ωB97M-V/SMD//B3LYP-D4 run on HF-mediated Si–O bond scission in the SiO2 model cluster Si(OH)F2-OSiH3 in water, no additional explicit H2O molecules, 1 mol/L etchant, associative route (remark: this method missed its lab check) finished: electronic energy of the reactant complex relative to the isolated reactants = -21.3 kJ/mol, electronic energy of TS1 (Si–F bond formation and H transfer) relative to the separated reactants = 59.0 kJ/mol, electronic energy of formation of the first intermediate (adduct) from the isolated reactants = -41.0 kJ/mol, electronic energy of the second transition state (hydrogen transfer) with respect to the isolated reactants = 59.6 kJ/mol, ΔE_elec of INT2 (adduct) vs. separated reactants = -29.3 kJ/mol, electronic energy of the silicon–oxygen bond cleavage transition state (TS3) referenced to the infinitely separated reactants = -21.7 kJ/mol
ωB97M-V/SMD//B3LYP-D4 run on the aqueous cleavage of the Si-O bond of Si(OH)3-OH by F⁻, no further explicit waters, etchant at 1 mol/L, associative path (remark: this method missed its lab check; with so few waters the separated reactants lie too high, so the etchant seems too reactive) finished: electronic energy of the reactant complex relative to the isolated reactants = -58.1 kJ/mol, TS1 electronic energy relative to the free reactants (Si-F bond forms) = -56.6 kJ/mol, ΔE_elec of the intermediate (adduct) vs. separated reactants = -84.9 kJ/mol, electronic energy of TS2 (Si-O bond cleavage and H transfer) relative to the separated reactants = -10.6 kJ/mol, electronic energy of the post-reaction complex with respect to the separated reactants = -62.3 kJ/mol
ωB97M-V/SMD//B3LYP-D4 run on F⁻-induced Si–Ge bond scission in the SiGe model cluster Si(GeH3)(OH)2-GeH3 in water, associative attack at 1 molar etchant, with 2 more water molecules included explicitly (remark: this method missed its lab check) finished: electronic energy of the reactant complex relative to the isolated reactants = -61.7 kJ/mol, TS1 electronic energy relative to the free reactants (Si-F bond forms) = -42.9 kJ/mol, electronic energy of formation of the first intermediate (adduct) from the isolated reactants = -60.4 kJ/mol, electronic energy of the silicon–germanium bond cleavage transition state (TS2) referenced to the infinitely separated reactants = -50.3 kJ/mol, INT2 electronic energy relative to infinitely separated reactants (bond broken, new substituent on the central atom) = -68.9 kJ/mol, electronic energy of the hydrogen-transfer transition state (TS3) referenced to the infinitely separated reactants = -45.9 kJ/mol
ωB97M-V/SMD//B3LYP-D4 run on oxidation of the Si–H bond in the silicon cluster model SiH(SiH3)2–H by HO2⁻ in aqueous solution, microsolvated by 2 additional H2O, c(etchant) = 1 mol/L, oxidation in multiple steps (remark: this method missed its lab check) finished: electronic energy of the reactant complex relative to the isolated reactants = -28.4 kJ/mol, TS1 electronic energy relative to the free reactants (Si-O bond forms) = -26.2 kJ/mol, ΔE_elec of the intermediate (adduct) vs. separated reactants = -40.4 kJ/mol, electronic energy of the post-reaction complex with respect to the separated reactants = -464.0 kJ/mol
ωB97M-V/SMD//B3LYP-D4 run on the aqueous cleavage of the Si-N bond of Si(OH)F2-NHSiH3 (a cluster model of silicon nitride) by H3PO4 with H3O⁺, 3 further explicit waters, etchant at 1 mol/L, its parts already together, associative path (remark: this method missed its lab check) finished: electronic energy of the reactant complex relative to the isolated reactants = -41.6 kJ/mol, TS1 electronic energy relative to the free reactants (Si-O bond forms) = -27.1 kJ/mol, electronic energy of formation of the first intermediate (adduct) from the isolated reactants = -44.3 kJ/mol, electronic energy of the second transition state (hydrogen transfer) with respect to the isolated reactants = -27.6 kJ/mol, ΔE_elec of INT2 (adduct) vs. separated reactants = -80.9 kJ/mol, electronic energy of the post-reaction complex with respect to the separated reactants = -104.9 kJ/mol
ωB97M-V/SMD//B3LYP-D4 run on the aqueous cleavage of the Si-C bond of Si(CH3)(OH)2-CH3 (a cluster model of a low-k organosilicate) by HF, 3 further explicit waters, etchant at 1 mol/L, dissociative path (remark: this method missed its lab check) finished: electronic energy of the reactant complex relative to the isolated reactants = -32.1 kJ/mol, electronic energy of the first transition state relative to the separated reactants (Si-C breaks and 3 H transfers) = 113.1 kJ/mol, electronic energy of the intermediate relative to the separated reactants (with the bond broken and nothing in its place) = 77.6 kJ/mol, electronic energy of the post-reaction complex with respect to the separated reactants = -148.4 kJ/mol
ωB97M-V/SMD//B3LYP-D4 run on the aqueous cleavage of the Ga-O bond of Ga(OH)2(H2O)-OSi(OH)3 (a cluster model of a silicate of Ga) by HF, 3 further explicit waters, etchant at 1 mol/L, a path on which the metal first binds the new group (remark: this method missed its lab check; includes the metal's uptake of water; the metal may hold too few waters; forms with a further bridge, which can be much lower, were left out) finished: electronic energy of the reactant complex relative to the isolated reactants = -80.2 kJ/mol, TS1 electronic energy relative to the free reactants (Ga-F bond forms) = -61.5 kJ/mol, electronic energy of the first intermediate (bond intact, new non-water ligand on the metal) relative to the separated reactants = -102.4 kJ/mol, electronic energy of the second transition state (hydrogen transfer) with respect to the isolated reactants = -68.5 kJ/mol, electronic energy of the second intermediate (bond intact, new non-water ligand on the metal) relative to separated reactants = -78.7 kJ/mol, electronic energy of the gallium–oxygen bond cleavage transition state (TS3) referenced to the infinitely separated reactants = -70.1 kJ/mol
ωB97M-V/SMD//B3LYP-D4 run on Zr-O bond-breaking reaction in wet etching of Zr silicate by aqueous HCl (cluster model Zr(OSiH3)2(OH)-OSiH3), 3 additional explicit water molecules, 1 M preassociated etchant, incoming ligand binds to the metal first (remark: this method missed its lab check; includes the metal's uptake of water; the metal may hold too few waters; forms with a further bridge, which can be much lower, were left out) finished: electronic energy of the reactant complex relative to the isolated reactants = -144.7 kJ/mol, TS1 electronic energy relative to the free reactants (Zr-Cl bond forms) = -118.4 kJ/mol, electronic energy of the first intermediate (bond intact, new non-water ligand on the metal) relative to the separated reactants = -144.7 kJ/mol, second-step (3 H transfers) transition-state electronic energy relative to the reactants at infinite separation = -90.5 kJ/mol, electronic energy of the second intermediate (bond intact, new non-water ligand on the metal) relative to separated reactants = -116.3 kJ/mol, electronic energy of the zirconium–oxygen bond cleavage transition state (TS3) referenced to the infinitely separated reactants = -95.9 kJ/mol
ωB97M-V/SMD//B3LYP-D4 run on aqueous cleavage of the Zn-O bond of Zn(OH)(H2O)2-OSn(OH)3 (a cluster model of an oxide of In, Ga, Zn or Sn, such as IGZO or ITO) by H2O2 (keeping its O-O bond), 3 additional explicit waters, etchant concentration 1 mol/L, via initial coordination of the entering group to the metal (remark: this method missed its lab check; includes the metal's uptake of water; the metal may hold too few waters; forms with a further bridge, which can be much lower, were left out) finished: electronic energy of the reactant complex relative to the isolated reactants = -174.7 kJ/mol, TS1 electronic energy relative to the free reactants (Zn-O bond forms) = -152.4 kJ/mol, electronic energy of the first intermediate (bond intact, new non-water ligand on the metal) relative to the separated reactants = -161.6 kJ/mol, electronic energy of the second transition state (hydrogen transfer) with respect to the isolated reactants = -154.8 kJ/mol, electronic energy of the second intermediate (bond intact, new non-water ligand on the metal) relative to separated reactants = -161.2 kJ/mol, electronic energy of the zinc–oxygen bond cleavage transition state (TS3) referenced to the infinitely separated reactants = -136.2 kJ/mol
ωB97M-V/SMD//B3LYP-D4 run on Si-O bond breaking by H2O in the water-solvated Si(OH)3-OSi(OSiH3)3 cluster model of SiO2, associative route in pure H₂O, 3 explicit waters in addition to the reactants (remark: this method missed its lab check) finished: electronic energy of the reactant complex relative to the isolated reactants = -46.9 kJ/mol, TS1 electronic energy relative to the free reactants (Si-O bond forms) = -16.0 kJ/mol, electronic energy of formation of the first intermediate (adduct) from the isolated reactants = -20.5 kJ/mol, electronic energy of the second transition state (hydrogen transfer) with respect to the isolated reactants = 10.5 kJ/mol, ΔE_elec of INT2 (adduct) vs. separated reactants = 4.2 kJ/mol, electronic energy of the hydrogen-transfer transition state (TS3) referenced to the infinitely separated reactants = 11.1 kJ/mol
ωB97M-V/SMD//B3LYP-D4 run on Si-Si scission by OH⁻(aq) (Si model cluster: Si(OH)3-SiF3), associative attack at 1 molar etchant, with 3 more water molecules included explicitly (remark: this method missed its lab check) finished: electronic energy of the reactant complex relative to the isolated reactants = -110.0 kJ/mol, electronic energy change from the isolated reactants to the first TS (silicon–oxygen bond formation and 2 hydrogen transfers) = -57.8 kJ/mol, electronic energy of formation of the first intermediate (adduct) from the isolated reactants = -122.4 kJ/mol, ΔE_el(TS2, Si–Si cleavage) vs. separated reactants = -105.0 kJ/mol, INT2 electronic energy relative to infinitely separated reactants (bond broken, new substituent on the central atom) = -162.6 kJ/mol, electronic energy of the third transition state (2 hydrogen transfers) with respect to the isolated reactants = -83.8 kJ/mol
ωB97M-V/SMD//B3LYP-D4 run on aqueous oxidation of the Ge-Ge bond of GeH3-GeH3 (a cluster model of germanium) by H2O2 with HCl, 3 extra explicit H2O, preassociated etchant at 1 mol/L, concerted oxidation (remark: this method missed its lab check) finished: electronic energy of the reactant complex relative to the isolated reactants = -17.8 kJ/mol, electronic energy of the post-reaction complex with respect to the separated reactants = -390.3 kJ/mol